Calculated properties

Task: estimate the rev-vdW-DF2 result for N2O on CO/Mo(110) at a precoverage of 10.7 CO/nm² (1.12 nm² surface supercell) (remark: an adsorbed state may be short-lived).
Answer: shortest N-Mo distance (adsorbate N, surface Mo) 2.02 Å, shortest O-Mo distance (adsorbate O, surface Mo) 2.05 Å, d(N–N) in the adsorbate 1.31 Å and intra-adsorbate N–O bond length 1.51 Å